Simulation summary

Crystal  Symmetry  System  Functional  Cell length a [Å]  Unit-cell parameter b [Å]  c [Å]  Mean dopant–neighbour distance over the 4 closest atoms [Å]  Change in average atomic volume [%]
SiGe  Pmm2  Sb substituting for Ge (site 3 of 4), 1 in 12  LDA  3.919  11.79  5.499  2.584  1.872
monoclinic magnesium zinc oxide (Mg2Zn3O5)  Cm  iron-on-zinc substitution (Fe_{Zn}) (site 2 of 3), 1 of 9 replaced  PBE  10.80  3.269  8.001  1.995  0.315